Computed values

In3P2As [Cc], (010) facet, 6.3 Å thick layer | hybrid DFT (HSE06) | valence band maximum below the vacuum level 5.53 eV
Sr3Pd7In2 [R-3m] | hybrid DFT (HSE06) | density of electronic states g(E) within roughly 0.4 eV on either side of the Fermi level 0.350 states/eV per atom
Bi3PS3 [P21/m], (010) surface, 6.1 Å film | DFT (r2SCAN) | vacuum work function 4.71 eV
Pd2Cu2Ag3 [Cm] | PET-OMat-S (machine-learned potential) | cell volume per atom 15.4 Å^3/atom